We ran PET-OMAD-S (machine-learned potential) on Ga3PAsSb (C222_1) and found that its formation energy from the elements is -0.26 eV per atom. We ran BLYP on SnZn2SiP4 (I-4) and found that its effective mass of electrons is 0.09 m_0. We ran SCAN on Al2PAs (R3m) (+0.75% biaxial strain in the (0001) plane) and found that its calculated E_g is 1.75 eV. When ordered Sc0.875Ga0.125N (P4/mmm) is calculated with r²SCAN, the formation energy from the elements is -1.92 eV per atom. When HfPt2Cu (P4/mmm) is calculated with MACE-MPA-0 (machine-learned potential), the formation energy from the elements is -0.80 eV per atom. When Ni2Pd2GeSi (P4mm) is calculated with optPBE-vdW, the mean density of states in a window of roughly ±0.4 eV centred on E_F is 0.239 states/eV per atom. We ran r²SCAN on the indium gallium aluminum phosphide InGa2AlP4 (I-4) and found that its atomic volume is 21.5 Å³ per atom. When Ba2Nb2O7 (C2/m) is calculated with SCAN+rVV10, the harmonic mean of the directional hole effective masses is 2.562 m_0.